[DFT-r2SCAN] RuTi2Zr in Immm: calculated E_gap = 0.00 eV
[DFT-r2SCAN] Co3Cu2Ho in P6/mmm: Ho-5d N(E_F) per eV per Ho atom = 0.35, Co-3d N(E_F) per eV per Co atom = 0.46, Cu-3d N(E_F) per eV per Cu atom = 0.071
[DFT-r2SCAN] IrRh4Zn5 in P4/mmm: product of resistivity and electron mean free path along the least favourable axis = 10.1 ×10⁻¹⁶ Ω m²
[DFT-r2SCAN] vanadium aluminium carbide MAX phase in P63/mmc: bulk modulus B_0 = 186 GPa [observed: bulk modulus = 201 GPa (MAX phase)]
[r2SCAN+U] Ce3O8Pu in Cmmm: on-site magnetic moment m_Pu = 3.63 Bohr magnetons
[DFT-HSE06] Dy2K3Te6Y in C2/m (remark: 4f levels left out): calculated lowest direct bandgap = 2.62 eV, calculated band gap with SOC = 1.63 eV, calculated lowest direct bandgap including spin-orbit interaction = 2.49 eV
[DFT-r2SCAN] CaCuMnSe3 in P21/m: minimum copper–selenium bond distance d_min = 2.43 angstrom, minimum manganese–selenium bond distance d_min = 2.57 angstrom, minimum calcium–selenium bond distance d_min = 2.96 angstrom
[r2SCAN+U] F6LiSrV in P312: m_e* along c = 49 m_0